DFT results

Compound & Space group & System & Functional & Remark & ¹²¹Sb isotropic hyperfine parameter a [MHz] & b(¹²¹Sb) (hyperfine convention A∥ = a + 2b) [MHz] \\
\hline
rutile tin dioxide & P4$_{2}$/mnm & defect pair of a Zn dopant on a Sn site and a Sb dopant on a Sn site, charge 0, spin 1/2, about Cs symmetry, nucleus: Sb with 6 O at 1.94 to 2.03 Å, part of the defect, 4.99 Å from the atom with the most spin & r2SCAN on HSE06 geometries & the isotropic part lacks core polarization; in a test radical the isotropic part was over 25% off the all-electron value & -1.18 & 0.14 \\
hafnium silicate & I4$_{1}$/amd & Sb dopant on a Hf site, charge -2, spin 1/2, about D2d symmetry, nucleus: Sb with 4 O at 2.25 Å, part of the defect and with the most spin & HSE06 & this charge is never the stable one; the isotropic part lacks core polarization & -754 & 622 \\
A-lanthanum oxide & - & Sb dopant on a La site, charge -1, spin 1/2, about Cs symmetry, nucleus: Sb with 3 O at 2.04 to 2.17 Å, part of the defect and with the most spin & DD-PBE0 on HSE06 geometries & this charge is never the stable one; the isotropic part lacks core polarization & 229 & 395 \\